Relaxed structures from a DFT study of Pb on Ge's site at the 30° Shockley partial in Ge (Fd-3m)

They can include metastable forms and reference structures, such as a clean host or a free molecule. Learned potentials proposed many of the starting structures, and made any amorphous part.

The defect in the perfect supercell (Ge575Pb, charge -2), relaxed in r2SCAN:
576
Lattice="20.8635 -19.6703 0 20.8635 19.6703 0 0 0 16.0607" pbc="T T T"
Ge 20.865 -17.211 0
Ge 23.182 -16.392 0.002
Ge 16.229 -13.929 0.001
Ge 23.18 -13.934 0.001
Ge 18.546 -13.111 0.001
Ge 25.497 -13.116 0.002
Ge 11.593 -10.653 -0.001
Ge 18.546 -10.654 0
Ge 25.496 -10.658 0.001
Ge 13.909 -9.833 0.001
Ge 20.863 -9.835 0.001
Ge 27.811 -9.838 0.002
Ge 13.91 -7.376 -0.001
Ge 20.861 -7.377 -0.001
Ge 27.782 -7.377 0.018
Ge 9.275 -6.555 0.001
Ge 16.227 -6.556 0.001
Ge 23.176 -6.556 0.002
Ge 30.089 -6.558 0.023
Ge 9.275 -4.097 -0.001
Ge 16.229 -4.099 -0.001
Ge 23.181 -4.099 0
Ge 37.091 -4.096 0.003
Ge 4.638 -3.277 0.001
Ge 11.592 -3.278 0.001
Ge 18.546 -3.28 0.001
Ge 25.498 -3.277 0.001
Ge 32.441 -3.23 0.024
Ge 4.638 -0.82 0
Ge 11.593 -0.82 -0.001
Ge 18.548 -0.823 -0.001
Ge 25.501 -0.819 0
Ge 32.444 -0.783 0.018
Ge 39.412 -0.817 0
Ge 0.002 0.001 0.002
Ge 6.956 0 0.001
Ge 13.91 0 0.001
Ge 20.865 -0.001 0.001
Ge 27.818 0.003 0.001
Ge 34.774 0.01 0.002
Ge 6.956 2.457 0
Ge 13.912 2.457 -0.001
Ge 20.866 2.457 -0.001
Ge 27.819 2.461 0
Ge 34.774 2.466 0.001
Ge 9.274 3.276 0.002
Ge 16.23 3.274 0
Ge 23.183 3.279 0.001
Ge 30.135 3.286 0.002
Ge 37.092 3.285 0.002
Ge 9.273 5.734 0
Ge 16.232 5.731 0
Ge 23.184 5.737 -0.001
Ge 30.137 5.742 -0.001
Ge 11.592 6.557 0.001
Ge 18.548 6.555 0.001
Ge 25.501 6.558 0.001
Ge 32.455 6.56 0.001
Ge 11.591 9.016 0.003
Ge 18.551 9.013 0.002
Ge 25.503 9.016 -0.001
Ge 13.927 9.794 0.029
Ge 20.867 9.835 0.002
Ge 27.819 9.838 0.001
Ge 20.871 12.293 0
Ge 27.822 12.296 -0.001
Ge 16.273 13.112 0.029
Ge 23.187 13.114 0
Ge 23.185 15.572 0
Ge 18.546 16.393 0.002
Ge 14.001 12.23 0.147
Ge 19.705 -16.391 2.009
Ge 19.704 -13.933 2.008
Ge 26.66 -13.934 2.007
Ge 15.068 -13.109 2.009
Ge 22.021 -13.114 2.009
Ge 15.069 -10.652 2.008
Ge 22.02 -10.656 2.008
Ge 28.975 -10.657 2.007
Ge 10.433 -9.832 2.008
Ge 17.386 -9.833 2.009
Ge 24.336 -9.836 2.01
Ge 10.435 -7.375 2.006
Ge 17.386 -7.376 2.007
Ge 24.323 -7.378 2.015
Ge 31.296 -7.381 2.006
Ge 12.751 -6.555 2.008
Ge 19.702 -6.557 2.009
Ge 26.633 -6.556 2.022
Ge 33.617 -6.558 2.049
Ge 5.798 -4.097 2.007
Ge 12.752 -4.098 2.007
Ge 19.706 -4.1 2.007
Ge 26.657 -4.097 2.009
Ge 33.619 -4.095 2.006
Ge 8.115 -3.277 2.008
Ge 15.069 -3.278 2.008
Ge 22.022 -3.278 2.009
Ge 28.976 -3.276 2.008
Ge 35.935 -3.274 2.012
Ge 1.163 -0.818 2.008
Ge 8.116 -0.82 2.007
Ge 15.07 -0.821 2.007
Ge 22.024 -0.821 2.007
Ge 28.977 -0.816 2.009
Ge 35.933 -0.815 2.007
Ge 3.48 0.001 2.009
Ge 10.433 -0.001 2.009
Ge 17.388 -0.003 2.008
Ge 24.341 0.001 2.008
Ge 31.286 0.027 2.022
Ge 38.251 0.003 2.009
Ge 3.479 2.459 2.008
Ge 10.434 2.456 2.008
Ge 17.39 2.454 2.007
Ge 24.343 2.458 2.007
Ge 31.291 2.479 2.015
Ge 38.251 2.46 2.008
Ge 5.796 3.279 2.009
Ge 12.751 3.276 2.009
Ge 19.706 3.277 2.008
Ge 26.659 3.281 2.009
Ge 33.613 3.286 2.01
Ge 12.753 5.733 2.008
Ge 19.708 5.734 2.007
Ge 26.661 5.738 2.007
Ge 33.615 5.742 2.008
Ge 15.079 6.531 2.021
Ge 8.114 6.556 2.009
Ge 22.025 6.557 2.008
Ge 28.977 6.561 2.009
Ge 15.084 8.98 2.026
Ge 22.027 9.015 2.008
Ge 28.979 9.018 2.007
Ge 10.43 9.832 2.012
Ge 17.393 9.832 2.013
Ge 24.344 9.836 2.009
Ge 17.426 12.292 2.026
Ge 24.347 12.294 2.007
Ge 19.733 13.114 2.021
Ge 26.663 13.116 2.008
Ge 19.71 15.573 2.008
Ge 22.026 16.394 2.009
Ge 20.865 -17.211 4.015
Ge 23.182 -16.391 4.016
Ge 16.227 -13.932 4.015
Ge 23.182 -13.934 4.015
Ge 18.544 -13.113 4.016
Ge 25.5 -13.113 4.016
Ge 11.592 -10.652 4.015
Ge 18.544 -10.655 4.015
Ge 25.499 -10.655 4.015
Ge 13.909 -9.833 4.016
Ge 20.861 -9.835 4.017
Ge 27.816 -9.835 4.016
Ge 13.909 -7.376 4.014
Ge 20.856 -7.378 4.018
Ge 27.815 -7.377 4.015
Ge 9.276 -6.555 4.015
Ge 16.225 -6.556 4.015
Ge 23.17 -6.556 4.022
Ge 30.134 -6.556 4.014
Ge 9.275 -4.097 4.015
Ge 16.228 -4.099 4.015
Ge 23.181 -4.098 4.016
Ge 30.137 -4.098 4.014
Ge 37.095 -4.099 4.016
Ge 4.64 -3.276 4.016
Ge 11.592 -3.278 4.016
Ge 18.546 -3.281 4.015
Ge 25.498 -3.276 4.017
Ge 32.454 -3.275 4.015
Ge 4.64 -0.819 4.015
Ge 11.593 -0.821 4.015
Ge 18.548 -0.824 4.013
Ge 25.499 -0.818 4.016
Ge 32.454 -0.815 4.015
Ge 39.411 -0.819 4.015
Ge 0.001 0.001 4.016
Ge 6.957 0.001 4.016
Ge 13.911 -0.002 4.016
Ge 20.864 -0.001 4.015
Ge 27.816 0.003 4.017
Ge 34.772 0.003 4.017
Ge 6.957 2.459 4.015
Ge 13.912 2.455 4.015
Ge 20.867 2.456 4.014
Ge 27.819 2.461 4.016
Ge 34.773 2.461 4.015
Ge 9.274 3.279 4.016
Ge 16.233 3.265 4.02
Ge 23.183 3.279 4.015
Ge 30.132 3.291 4.022
Ge 37.09 3.28 4.016
Ge 9.275 5.736 4.015
Ge 16.238 5.719 4.024
Ge 23.185 5.736 4.014
Ge 30.135 5.747 4.018
Ge 11.593 6.555 4.017
Ge 18.551 6.553 4.018
Ge 25.502 6.558 4.015
Ge 32.454 6.561 4.017
Ge 11.595 9.013 4.016
Ge 18.553 9.011 4.017
Ge 25.504 9.016 4.014
Ge 13.913 9.83 4.018
Ge 20.87 9.834 4.018
Ge 27.82 9.84 4.015
Ge 13.915 12.291 4.037
Ge 20.885 12.292 4.024
Ge 27.824 12.296 4.013
Ge 16.234 13.113 4.018
Ge 23.197 13.115 4.021
Ge 23.187 15.573 4.015
Ge 18.549 16.393 4.017
Ge 19.705 -16.391 6.024
Ge 19.705 -13.933 6.022
Ge 26.66 -13.933 6.022
Ge 15.067 -13.112 6.024
Ge 22.022 -13.113 6.024
Ge 15.068 -10.654 6.022
Ge 22.022 -10.656 6.022
Ge 28.978 -10.655 6.022
Ge 10.432 -9.832 6.024
Ge 17.384 -9.834 6.024
Ge 24.339 -9.835 6.024
Ge 10.434 -7.375 6.022
Ge 17.381 -7.377 6.022
Ge 24.339 -7.377 6.022
Ge 31.295 -7.377 6.022
Ge 12.75 -6.555 6.024
Ge 19.696 -6.557 6.024
Ge 26.657 -6.556 6.023
Ge 33.614 -6.555 6.024
Ge 5.8 -4.097 6.022
Ge 12.752 -4.098 6.022
Ge 19.704 -4.1 6.022
Ge 26.659 -4.098 6.022
Ge 33.615 -4.096 6.022
Ge 8.116 -3.276 6.024
Ge 15.068 -3.279 6.024
Ge 22.021 -3.278 6.024
Ge 28.977 -3.277 6.024
Ge 35.933 -3.277 6.024
Ge 1.162 -0.819 6.022
Ge 8.117 -0.819 6.022
Ge 15.07 -0.822 6.022
Ge 22.023 -0.82 6.022
Ge 28.978 -0.819 6.022
Ge 35.933 -0.819 6.022
Ge 3.479 0.001 6.024
Ge 10.434 0 6.024
Ge 17.39 -0.01 6.024
Ge 24.339 0.002 6.024
Ge 31.295 0.004 6.023
Ge 38.251 0.001 6.024
Ge 17.394 2.444 6.022
Ge 3.479 2.459 6.022
Ge 10.434 2.458 6.022
Ge 24.341 2.46 6.022
Ge 31.295 2.463 6.022
Ge 38.251 2.459 6.022
Ge 5.797 3.279 6.024
Ge 12.752 3.276 6.024
Ge 19.708 3.275 6.024
Ge 26.658 3.281 6.024
Ge 33.613 3.282 6.024
Ge 12.754 5.734 6.022
Ge 19.712 5.732 6.022
Ge 26.66 5.739 6.022
Ge 33.614 5.74 6.022
Ge 8.114 6.557 6.024
Ge 15.073 6.55 6.024
Ge 22.028 6.555 6.024
Ge 28.974 6.567 6.024
Ge 15.074 9.009 6.023
Ge 22.031 9.012 6.022
Ge 28.978 9.023 6.022
Ge 10.433 9.835 6.024
Ge 17.391 9.834 6.024
Ge 24.346 9.836 6.024
Ge 17.396 12.293 6.023
Ge 24.358 12.294 6.022
Ge 19.713 13.114 6.024
Ge 26.67 13.116 6.024
Ge 19.71 15.572 6.022
Ge 22.026 16.393 6.024
Ge 20.865 -17.211 8.03
Ge 23.182 -16.391 8.031
Ge 16.227 -13.932 8.03
Ge 23.183 -13.934 8.03
Ge 18.544 -13.113 8.031
Ge 25.5 -13.113 8.031
Ge 11.592 -10.652 8.03
Ge 18.544 -10.655 8.03
Ge 25.499 -10.655 8.03
Ge 13.909 -9.833 8.031
Ge 20.861 -9.835 8.03
Ge 27.817 -9.835 8.031
Ge 13.909 -7.376 8.03
Ge 20.856 -7.378 8.027
Ge 27.815 -7.377 8.03
Ge 9.276 -6.555 8.032
Ge 16.225 -6.556 8.032
Ge 23.17 -6.556 8.025
Ge 30.135 -6.556 8.033
Ge 9.275 -4.098 8.03
Ge 16.228 -4.099 8.03
Ge 23.181 -4.098 8.029
Ge 30.137 -4.098 8.031
Ge 37.095 -4.099 8.029
Ge 4.64 -3.276 8.031
Ge 11.592 -3.278 8.031
Ge 18.546 -3.281 8.032
Ge 25.498 -3.276 8.03
Ge 32.455 -3.275 8.033
Ge 4.64 -0.819 8.03
Ge 11.593 -0.821 8.03
Ge 18.548 -0.824 8.032
Ge 25.499 -0.818 8.029
Ge 32.454 -0.815 8.03
Ge 39.411 -0.819 8.03
Ge 0.002 0.001 8.031
Ge 6.957 0.001 8.031
Ge 13.91 -0.002 8.031
Ge 20.864 -0.001 8.032
Ge 27.816 0.002 8.03
Ge 34.772 0.003 8.031
Ge 6.957 2.459 8.03
Ge 13.912 2.455 8.03
Ge 20.866 2.457 8.031
Ge 27.818 2.461 8.029
Ge 34.773 2.461 8.03
Ge 9.274 3.279 8.031
Ge 16.233 3.265 8.027
Ge 23.183 3.279 8.032
Ge 30.132 3.291 8.025
Ge 37.091 3.28 8.031
Ge 9.275 5.736 8.03
Ge 16.238 5.719 8.021
Ge 23.185 5.736 8.031
Ge 30.135 5.746 8.027
Ge 11.593 6.555 8.031
Ge 18.55 6.552 8.029
Ge 25.501 6.558 8.032
Ge 32.454 6.561 8.03
Ge 11.595 9.013 8.028
Ge 18.554 9.011 8.028
Ge 25.504 9.016 8.031
Ge 13.914 9.831 8.03
Ge 20.87 9.834 8.029
Ge 27.82 9.84 8.032
Ge 13.915 12.291 8.008
Ge 20.886 12.292 8.021
Ge 27.824 12.296 8.032
Ge 16.234 13.113 8.03
Ge 23.197 13.115 8.027
Ge 23.187 15.573 8.03
Ge 18.549 16.393 8.031
Ge 19.705 -16.391 10.038
Ge 19.704 -13.933 10.037
Ge 26.66 -13.934 10.037
Ge 15.068 -13.11 10.038
Ge 22.021 -13.114 10.038
Ge 15.069 -10.653 10.037
Ge 22.02 -10.656 10.037
Ge 28.975 -10.656 10.037
Ge 10.433 -9.832 10.039
Ge 17.386 -9.833 10.039
Ge 24.336 -9.836 10.037
Ge 10.434 -7.375 10.039
Ge 17.386 -7.376 10.037
Ge 24.323 -7.378 10.03
Ge 31.296 -7.381 10.039
Ge 12.751 -6.555 10.04
Ge 19.702 -6.557 10.039
Ge 26.633 -6.556 10.025
Ge 33.617 -6.558 9.998
Ge 5.798 -4.097 10.038
Ge 12.752 -4.098 10.038
Ge 19.706 -4.1 10.038
Ge 26.657 -4.097 10.036
Ge 33.619 -4.095 10.039
Ge 8.115 -3.278 10.039
Ge 15.069 -3.278 10.039
Ge 22.022 -3.278 10.039
Ge 28.977 -3.276 10.039
Ge 35.935 -3.274 10.036
Ge 1.164 -0.818 10.037
Ge 8.116 -0.82 10.037
Ge 15.07 -0.821 10.038
Ge 22.024 -0.821 10.038
Ge 28.977 -0.816 10.036
Ge 35.933 -0.815 10.037
Ge 3.48 0.002 10.038
Ge 10.433 -0.001 10.039
Ge 17.388 -0.003 10.04
Ge 24.341 0.001 10.039
Ge 31.286 0.026 10.025
Ge 38.251 0.003 10.039
Ge 3.48 2.459 10.037
Ge 10.434 2.456 10.037
Ge 17.39 2.454 10.038
Ge 24.343 2.459 10.038
Ge 31.291 2.478 10.03
Ge 38.251 2.46 10.037
Ge 5.797 3.279 10.038
Ge 12.751 3.275 10.039
Ge 19.706 3.277 10.039
Ge 26.659 3.281 10.039
Ge 33.613 3.285 10.037
Ge 12.753 5.732 10.037
Ge 19.708 5.734 10.037
Ge 26.661 5.738 10.038
Ge 33.614 5.742 10.037
Ge 15.079 6.531 10.027
Ge 8.114 6.556 10.039
Ge 22.025 6.557 10.039
Ge 28.977 6.561 10.039
Ge 15.085 8.98 10.018
Ge 22.027 9.015 10.037
Ge 28.979 9.018 10.038
Ge 10.43 9.832 10.036
Ge 17.393 9.831 10.035
Ge 24.344 9.836 10.039
Ge 17.427 12.292 10.018
Ge 24.347 12.294 10.038
Ge 19.734 13.114 10.026
Ge 26.662 13.116 10.04
Ge 19.711 15.573 10.036
Ge 22.027 16.394 10.038
Ge 14.002 12.23 11.897
Ge 20.865 -17.211 12.044
Ge 23.182 -16.392 12.046
Ge 16.229 -13.929 12.044
Ge 23.181 -13.934 12.044
Ge 18.546 -13.111 12.046
Ge 25.497 -13.116 12.045
Ge 11.592 -10.653 12.045
Ge 18.546 -10.654 12.045
Ge 25.496 -10.658 12.044
Ge 13.909 -9.833 12.046
Ge 20.863 -9.835 12.046
Ge 27.812 -9.838 12.045
Ge 13.91 -7.376 12.045
Ge 20.861 -7.377 12.045
Ge 27.783 -7.377 12.027
Ge 9.275 -6.555 12.047
Ge 16.227 -6.556 12.046
Ge 23.176 -6.556 12.046
Ge 30.089 -6.558 12.024
Ge 9.275 -4.097 12.045
Ge 16.229 -4.099 12.045
Ge 23.181 -4.099 12.045
Ge 30.135 -4.096 12.048
Ge 37.091 -4.096 12.042
Ge 4.638 -3.277 12.047
Ge 11.592 -3.277 12.047
Ge 18.546 -3.28 12.046
Ge 25.498 -3.277 12.046
Ge 32.441 -3.23 12.024
Ge 4.638 -0.82 12.045
Ge 11.593 -0.82 12.045
Ge 18.548 -0.823 12.045
Ge 25.501 -0.819 12.045
Ge 32.444 -0.783 12.026
Ge 39.413 -0.817 12.044
Ge 0.003 0.001 12.045
Ge 6.956 0 12.046
Ge 13.91 0 12.047
Ge 20.865 -0.001 12.047
Ge 27.818 0.003 12.046
Ge 34.774 0.01 12.045
Ge 6.956 2.457 12.045
Ge 13.912 2.457 12.045
Ge 20.866 2.457 12.045
Ge 27.819 2.461 12.045
Ge 34.775 2.466 12.044
Ge 9.274 3.276 12.045
Ge 16.23 3.274 12.047
Ge 23.183 3.279 12.047
Ge 30.135 3.286 12.046
Ge 37.093 3.284 12.046
Ge 9.273 5.733 12.045
Ge 16.232 5.731 12.045
Ge 23.184 5.737 12.045
Ge 30.137 5.743 12.045
Ge 11.592 6.556 12.046
Ge 18.548 6.555 12.046
Ge 25.501 6.558 12.046
Ge 32.455 6.56 12.046
Ge 11.591 9.015 12.042
Ge 18.551 9.013 12.043
Ge 25.503 9.016 12.045
Ge 13.928 9.794 12.019
Ge 20.867 9.835 12.046
Ge 27.819 9.838 12.047
Ge 20.871 12.293 12.045
Ge 27.822 12.296 12.046
Ge 16.274 13.112 12.018
Ge 23.187 13.114 12.047
Ge 23.185 15.572 12.045
Ge 18.547 16.393 12.046
Ge 19.712 -16.381 14.054
Ge 19.709 -13.926 14.053
Ge 26.648 -13.948 14.053
Ge 15.068 -13.111 14.054
Ge 22.025 -13.11 14.054
Ge 15.069 -10.653 14.053
Ge 22.024 -10.653 14.053
Ge 28.954 -10.687 14.053
Ge 10.433 -9.832 14.054
Ge 17.386 -9.834 14.054
Ge 24.34 -9.834 14.054
Ge 10.434 -7.375 14.053
Ge 17.386 -7.376 14.053
Ge 24.336 -7.376 14.053
Ge 31.123 -7.438 14.053
Ge 12.751 -6.555 14.054
Ge 19.702 -6.557 14.054
Ge 26.651 -6.556 14.054
Pb 33.617 -6.554 14.053
Ge 5.798 -4.097 14.053
Ge 12.752 -4.098 14.053
Ge 19.706 -4.1 14.053
Ge 26.657 -4.098 14.053
Ge 33.615 -3.909 14.053
Ge 8.115 -3.277 14.054
Ge 15.069 -3.278 14.054
Ge 22.022 -3.278 14.054
Ge 28.973 -3.273 14.054
Ge 35.959 -3.232 14.054
Ge 1.159 -0.822 14.053
Ge 8.116 -0.82 14.053
Ge 15.07 -0.821 14.053
Ge 22.024 -0.821 14.053
Ge 28.978 -0.815 14.053
Ge 35.956 -0.784 14.053
Ge 3.476 -0.003 14.054
Ge 10.433 0 14.054
Ge 17.388 -0.003 14.054
Ge 24.341 0.001 14.054
Ge 31.294 0.01 14.054
Ge 38.268 0.025 14.054
Ge 3.474 2.453 14.053
Ge 10.434 2.458 14.053
Ge 17.39 2.454 14.053
Ge 24.343 2.459 14.053
Ge 31.294 2.467 14.053
Ge 38.26 2.477 14.053
Ge 5.79 3.269 14.054
Ge 12.751 3.278 14.054
Ge 19.706 3.277 14.054
Ge 26.659 3.281 14.054
Ge 33.614 3.283 14.054
Ge 12.752 5.736 14.053
Ge 19.708 5.735 14.053
Ge 26.661 5.738 14.053
Ge 33.615 5.74 14.053
Ge 8.098 6.534 14.054
Ge 15.071 6.555 14.054
Ge 22.025 6.557 14.054
Ge 28.977 6.562 14.054
Ge 15.075 9.014 14.053
Ge 22.026 9.015 14.053
Ge 28.979 9.019 14.053
Ge 10.399 9.796 14.054
Ge 17.393 9.831 14.054
Ge 24.343 9.836 14.054
Ge 17.391 12.289 14.053
Ge 24.347 12.294 14.053
Ge 19.707 13.113 14.054
Ge 26.663 13.116 14.054
Ge 19.706 15.571 14.053
Ge 22.023 16.391 14.054
Ge 30.135 -4.096 16.057
